First-principles data

Q: What does MACE-MPA-0 (machine-learned potential) give for ScY2Mg3 (space group P4/mmm)?
A: The energy of formation is -0.08 eV per atom.

Q: What does SCAN give for CoAgB (space group P4/nmm) (remark: doubtful: it includes the strain energy of another functional's geometry)?
A: The energy of formation is 0.13 eV per atom.

Task: estimate the SevenNet-l3i5 (machine-learned potential) result for Zr2CB (space group P4mm).
Answer: energy of formation -0.64 eV per atom

Task: estimate the HSE result for Ga4NAs2P (space group I-42m).
Answer: energy of formation -0.35 eV per atom

Q: What does LDA give for T′-PdLa2O4 (remark: doubtful: it includes the strain energy of another functional's geometry)?
A: The energy of formation is -2.88 eV per atom.

Task: estimate the LDA result for MgPSe3 (space group R-3).
Answer: energy of formation -0.60 eV per atom

Q: What does SevenNet-l3i5 (machine-learned potential) give for WGeSi (space group F222) (remark: doubtful: it relaxed to a cell whose proportions differ from the given one's by over 8%)?
A: The energy of formation is -0.09 eV per atom.

Q: What does LDA give for Al2InP2N (space group P3m1) (remark: doubtful: it includes the strain energy of another functional's geometry)?
A: The energy of formation is -0.49 eV per atom.